First-principles data

At the optB88-vdW level, ReWMoO9 [P3m1] (remark: doubtful: the cell and its end members may not have kept one structure) shows an energy of mixing from W2MoO9 and Re2MoO9 in the P-3m1 structure of -4.908 meV/atom.